Compound, Case, Theory, Remark, "Log10 of the reaction probability per collision (100 °C, high-pressure limit)", "Log10 of the reaction probability per collision (200 °C, high-pressure limit)", "Log10 of the reaction probability per collision (300 °C, high-pressure limit)", "Log10 of the reaction probability per collision (400 °C, high-pressure limit)"
gas-phase ligand exchange Rh(cod)Cp + Al(CH3)3 → Rh(CH3)(cod) + Al(CH3)2Cp, "cod: 1,5-cyclooctadiene", transition-state theory with Eckart tunneling on ωB97M-V//ωB97X-D3(BJ), not checked against measurements, -20.6, -16.0, -13.4, -12.2